Q: What does r2SCAN ΔSCF on r2SCAN+rVV10 geometries give for a Si atom (in C4H13N2Si; bonded to H and 2 N, and to Si of the surface) of the adsorbed product of the step Si-H* + SiH(NMe2)3 → Si-SiH(NMe2)2* + HNMe2 on H/Si(100)-(2×1) (1 ML, one H per dimer atom) (coverage 0.85 per nm²) (remark: its lab check passed, but had no case like this; the product may have lower forms)?
A: The Si 2p3/2 binding energy (referenced to the vacuum level of the adsorbate-free surface, calibrated to one measured line) is 104.98 eV, the Si 2p3/2 binding energy shift relative to the substrate peak is 1.13 eV, the initial-state term of ΔE_B(Si 2p3/2) relative to the substrate line is 0.02 eV and the screening component of the substrate-referenced silicon 2p3/2 binding-energy shift is 1.11 eV.